r²SCAN run on NiSiAsP2 (space group Cm) finished: average QTAIM charge of Ni = 0.04 e, average QTAIM charge of Si = 1.28 e, average QTAIM charge of As = -0.26 e, average QTAIM charge of P = -0.53 e
r²SCAN run on rubidium protactinium neptunium oxide Rb2PaNp3O12 (space group P1) finished: electron DOS mass m_de = 8.9 m0, effective density of states in the conduction band at 300 K = 6.6e+20 cm⁻³, energy separation to the next conduction band of the same spin = 0.03 eV, exchange splitting between the conduction band minima of the two spin channels = 0.04 eV, m_h = 16 m0, hole density-of-states effective mass = 7.1 m0
r2SCAN+rVV10 run on PdSeI2 (space group P-1) finished: atomic volume = 30 Å³ per atom
HSE06 run on potassium lithium osmium bromide KLi2OsBr8 (space group P-1) finished: calculated bandgap = 1.1 eV
r2SCAN+U run on DyVO3 (space group Pnma) finished: avg. Bader vol. (Dy) = 12.9 Å³, avg. Bader vol. (V) = 7.7 Å³, avg. Bader vol. (O) = 11.9 Å³
HSE06 run on palladium bismuth antimonide PdBiSb (space group P4/nmm) finished: bandgap calculated with spin–orbit coupling (SOC) = 0.00 eV
r²SCAN run on scandium antimonide Sc4Sb3 (space group C2/m) finished: Sc 3d projected DOS at the Fermi level (states/eV per Sc atom) = 0.92, Sb 5s projected DOS at the Fermi level (states/eV per Sb atom) = 0.003, Sb 5p projected DOS at the Fermi level (states/eV per Sb atom) = 0.067
r²SCAN run on Ta-Mn-Fe compound Ta2MnFe (space group P4/mmm) finished: atomic volume = 14 Å³ per atom